Compound & System & Method & Remark & ¹⁷O isotropic hyperfine coupling constant [MHz] & ¹⁷O dipolar hyperfine coupling T (A∥ = a_iso + 2T) [MHz] & Oxygen-17 quadrupole coupling constant (QCC) [MHz] & Asymmetry parameter of the electric-field-gradient (EFG) tensor & N↑ − N↓ in the atom's Voronoi cell [electrons] & s-orbital spin population in the atom's PAW sphere [electrons] \\
\hline
baddeleyite-type HfO2 & complex of N substituting for O and In substituting for Hf, charge -1, spin 1/2, on the O site with 3 Hf at a mean 2.08 Å, about C1 symmetry, nucleus: O with 4 Hf at 2.13 to 2.25 Å, 2.94 Å from the atom with the most spin & hybrid DFT (HSE06) & this charge is never the stable one & -5.92 & -2.51 & -0.66 & 0.32 & 0.015 & 0.001 \\